Compound & Symmetry & System & Theory & Remark & Result \\
\hline
Nb$_2$CSi & P6$_3$/mmc & (11$\bar{2}$0) facet, 8.0 Å thick film & PET-OMAD-S (machine-learned potential) & - & surface energy 2.55 J/m2 \\
TaS2 & R-3m & - & rVV10 & - & density of states within about 0.4 eV of the Fermi level 0.493 states/eV per atom \\
zinc-blende GaAs & F-43m & Sb substituting for Ga, 1 in 16 & PBEsol+D3(BJ) & doubtful: it includes the strain energy of another functional's geometry & substitution energy 2.44 eV \\
Nb$_2$Zn$_3$Ga & R$\bar{3}$m & substitutional Zr on the Nb site, 1/8 substitution & r²SCAN+SOC & - & density of states within about 0.4 eV of the Fermi level 0.437 states/eV per atom \\